Simulation summary

r²SCAN+rVV10 run on antipolar orthorhombic Pbca Hf₀.₅Zr₀.₅O₂ with a calcium cation fraction of 3.12% and a compensating oxygen-vacancy concentration of 1.56% of O sites, clamped to the polar phase's (111) plane at -3% biaxial strain, in its own lowest orientation, one quasi-random Zr16Hf15CaO63 cell finished: crystal volume per cation-sublattice site = 32.43 Å^3, σin-plane, mean (+ tensile, − compressive) = -11.8 GPa
r²SCAN+rVV10 run on polar Pca2₁ phase of ZrO₂ with 12.5 cat.% Ce, stress-free, one quasi-random Zr28Ce4O64 cell, uniform polarization reversal with oxygen crossing the cation planes, through Pbcm finished: VTS per cation = 34.00 Å^3, calculated band gap (at the transition state) = 2.29 eV
r²SCAN+rVV10 run on centrosymmetric orthorhombic (Pbcn) ZrO₂ with Sn dopants on 18.8% of the metal sites, stress-free, one quasi-random Zr26Sn6O64 cell finished: crystal volume per cation-sublattice site = 36.54 Å^3
r²SCAN+rVV10 run on wurtzite GaN with Zn on 12.5% of the cation sites and Mo on 4.17% of the cation sites, stress-free, one quasi-random Ga40Zn6Mo2N48 cell finished: crystal volume per cation-sublattice site = 23.03 Å^3, ratio of the c to the a lattice parameter = 1.622, mean wurtzite u value = 0.3780
r²SCAN+rVV10 run on Pca2_1 ZrO₂:(Gd,Sc) with 6.25% Gd and 6.25% Sc on the cation sublattice and 3.12% charge-compensating V_O on the O sublattice, stress-free, one quasi-random Zr28Gd2Sc2O62 cell, uniform polarization reversal with oxygen crossing the cation planes, through Pbcm (remark: a more distorted form of the stress-free polar phase is lower; 4f levels left out) finished: VTS per cation = 33.60 Å^3, calculated band gap (at the transition state) = 3.69 eV
r²SCAN+rVV10 run on cation-codoped polar orthorhombic HfO₂ containing In (12.5% of cation sites) and Nb (12.5% of cation sites), stress-free, one quasi-random Hf24In4Nb4O64 cell, lowest unconstrained path found for polarization reversal in 32 formula units (remark: the saddle is unconfirmed) finished: VTS per cation = 34.96 Å^3, calculated band gap (at the transition state) = 3.83 eV
r²SCAN+rVV10 run on indium-doped wurtzite GaN (16.7% of cation sites), (0001) film at +1% biaxial strain, one quasi-random Ga40In8N48 cell finished: crystal volume per cation-sublattice site = 24.20 Å^3, ratio of the c to the a lattice parameter = 1.600, mean wurtzite u value = 0.3800, σin-plane, mean (+ tensile, − compressive) = 3.9 GPa
r²SCAN+rVV10 run on polar orthorhombic HfO₂ (space group Pca2₁), (011) film at -3% biaxial strain, uniform polarization reversal with the polar and spacer layers swapping roles finished: VTS per cation = 32.24 Å^3, calculated band gap (at the transition state) = 5.15 eV
r²SCAN+rVV10 run on gadolinium-doped wurtzite Al₀.₆₇Sc₀.₃₃N (4.17% of cation sites), stress-free, one quasi-random Al30Sc16Gd2N48 cell, uniform polarization reversal through the layered hexagonal structure (remark: 4f levels left out) finished: VTS per cation = 22.57 Å^3, saddle-point c/a ratio = 1.275, calculated band gap (at the transition state) = 1.73 eV
r²SCAN+rVV10 run on lutetium-doped wurtzite AlN (16.7% of cation sites), (0001) film at +1% biaxial strain, one quasi-random Al40Lu8N48 cell finished: crystal volume per cation-sublattice site = 22.73 Å^3, ratio of the c to the a lattice parameter = 1.545, mean wurtzite u value = 0.3904, σin-plane, mean (+ tensile, − compressive) = 3.6 GPa
r²SCAN+rVV10 run on polar o-Hf₀.₅Zr₀.₅O₂ with 6.25% of the cations replaced by Ba and 3.12% of the O sites left vacant as compensation, (111) film at +2% biaxial strain, one quasi-random Hf15Zr15Ba2O62 cell (remark: the polar phase is strongly distorted) finished: crystal volume per cation-sublattice site = 34.64 Å^3, average polar anion displacement relative to the fluorite structure = 0.209 angstrom, σin-plane, mean (+ tensile, − compressive) = 3.0 GPa
r²SCAN+rVV10 run on wurtzite AlN co-doped with Ca (8.33% of cation sites) and Ge (8.33% of cation sites), stress-free, one quasi-random Al40Ca4Ge4N48 cell, uniform polarization reversal through the layered hexagonal structure finished: VTS per cation = 20.63 Å^3, saddle-point c/a ratio = 1.280, calculated band gap (at the transition state) = 2.66 eV
r²SCAN+rVV10 run on polar orthorhombic (Pca21) Hf0.5Zr0.5O2 with Lu on 3.12% of the cation sites and Ta on 3.12% of the cation sites, stress-free, one quasi-random Hf15Zr15LuTaO64 cell, uniform polarization reversal through the tetragonal structure finished: VTS per cation = 33.59 Å^3, calculated band gap (at the transition state) = 4.30 eV
r²SCAN+rVV10 run on polar orthorhombic (Pca21) Hf0.5Zr0.5O2 with Ga on 6.25% of the cation sites and compensating vacancies on 1.56% of the O sites, clamped to the polar phase's (001) plane at -3% biaxial strain, in its own lowest orientation, one quasi-random Hf15Zr15Ga2O63 cell finished: crystal volume per cation-sublattice site = 32.87 Å^3, σin-plane, mean (+ tensile, − compressive) = -5.0 GPa
r²SCAN+rVV10 run on polar orthorhombic (Pca21) ZrO2 with Ba on 3.12% of the cation sites and compensating vacancies on 1.56% of the O sites, (001) film at +2% biaxial strain, one quasi-random Zr31BaO63 cell, uniform polarization reversal with oxygen crossing the cation planes, through Pbcm finished: VTS per cation = 34.12 Å^3, calculated band gap (at the transition state) = 3.46 eV
r²SCAN+rVV10 run on polar o-Hf₀.₅Zr₀.₅O₂ with 18.8% of the cations replaced by Nd and 4.69% of the O sites left vacant as compensation, stress-free, one quasi-random Hf13Zr13Nd6O61 cell (remark: the polar phase is strongly distorted) finished: crystal volume per cation-sublattice site = 35.02 Å^3, average polar anion displacement relative to the fluorite structure = 0.162 angstrom
r²SCAN+rVV10 run on wurtzite GaN with Ca on 25% of the cation sites and Hf on 25% of the cation sites, stress-free, one quasi-random Ga24Ca12Hf12N48 cell, lowest unconstrained path found for polarization reversal in 48 formula units finished: VTS per cation = 27.05 Å^3, saddle-point c/a ratio = 1.442, calculated band gap (at the transition state) = 1.65 eV
r²SCAN+rVV10 run on Zr-doped wurtzite Al₀.₇₅Sc₀.₂₅N with Zr on 12.5% of cation sites and charge-compensating vacancies on 4.17% of cation sites, stress-free, one quasi-random Al28Sc12Zr6N48 cell, lowest unconstrained path found for polarization reversal in 48 formula units finished: VTS per cation = 23.17 Å^3, saddle-point c/a ratio = 1.386, calculated band gap (at the transition state) = 2.34 eV
r²SCAN+rVV10 run on zinc blende Al0.67Sc0.33N with Ca on 8.33% of the cation sites and O on 8.33% of the anion sites, stress-free, one quasi-random Al28Sc16Ca4N44O4 cell finished: crystal volume per cation-sublattice site = 24.20 Å^3
r²SCAN+rVV10 run on gadolinium-doped wurtzite AlN (8.33% of cation sites), (0001) film at -1% biaxial strain, one quasi-random Al44Gd4N48 cell, lowest unconstrained path found for polarization reversal in 48 formula units (remark: 4f levels left out) finished: VTS per cation = 22.10 Å^3, saddle-point c/a ratio = 1.654, calculated band gap (at the transition state) = 3.70 eV
r²SCAN+rVV10 run on boron-doped wurtzite Al₀.₇₅Sc₀.₂₅N (8.33% of cation sites), (0001) film at -1% biaxial strain, one quasi-random Al32Sc12B4N48 cell, lowest unconstrained path found for polarization reversal in 48 formula units finished: VTS per cation = 21.93 Å^3, saddle-point c/a ratio = 1.584, calculated band gap (at the transition state) = 3.06 eV
r²SCAN+rVV10 run on polar Pca2₁ phase of HfO₂ with 6.25 cat.% Si, clamped to the polar phase's (001) plane at -1% biaxial strain, in its own lowest orientation, one quasi-random Hf30Si2O64 cell finished: crystal volume per cation-sublattice site = 32.50 Å^3, σin-plane, mean (+ tensile, − compressive) = -4.2 GPa
r²SCAN+rVV10 run on wurtzite AlN with B on 16.7% of the cation sites, (0001) film at -3% biaxial strain, one quasi-random Al40B8N48 cell finished: crystal volume per cation-sublattice site = 18.34 Å^3, ratio of the c to the a lattice parameter = 1.688, mean wurtzite u value = 0.3760, σin-plane, mean (+ tensile, − compressive) = -17.2 GPa
r²SCAN+rVV10 run on wurtzite Al0.75Sc0.25N with Be on 18.8% of the cation sites and compensating vacancies on 6.25% of the N sites, stress-free, one quasi-random Al27Sc12Be9N45 cell, lowest unconstrained path found for polarization reversal in 48 formula units finished: VTS per cation = 22.04 Å^3, saddle-point c/a ratio = 1.526, calculated band gap (at the transition state) = 2.25 eV